Simulation summary

HSE06 run on tetragonal Al3As2GaSb2 (P-4m2), neutral antisite Sb on the Ga sublattice, 32-atom cell (remark: doubtful: the run may have ended in a false, metastable or unconverged electronic or spin state) finished: computed electronic gap between occupied and empty levels = 0.000 eV, net spin magnetisation per cell = 0.261 μB, maximum site-projected spin moment = 0.022 μB
r²SCAN run on monoclinic Cu3O4Ti (P2/m), neutral missing O atom (3-fold site), 32-atom cell finished: computed electronic gap between occupied and empty levels = 0.176 eV
GW (G0W0@r²SCAN) run on MgBi4O8 (P1), As substituting for Bi (site 3 of 4), 1 in 8 finished: computed electronic gap between occupied and empty levels = 2.041 eV
HSE12s run on orthorhombic O7Si2SrV (Cmcm), N incorporated on the O sublattice (site 4 of 4), 1 in 28 finished: computed electronic gap between occupied and empty levels = 4.062 eV, net spin magnetisation per cell = 3 μB, maximum site-projected spin moment = 0.816 μB
AM05 run on Cd4Hg3Se3Te4 (Cm) finished: computed electronic gap between occupied and empty levels = 0.000 eV
r²SCAN-L run on triclinic As2Ga5In2Sb5 (P1) finished: computed electronic gap between occupied and empty levels = 0.000 eV
PBEsol run on tetragonal RuTiZn (I4mm), neutral antisite Zn on the Ru sublattice, 27-atom cell finished: computed electronic gap between occupied and empty levels = 0.000 eV
AM05 run on Pb2SnSSe2 (P-3m1), Sb substituting for Sn, 1 in 4 finished: computed electronic gap between occupied and empty levels = 0.000 eV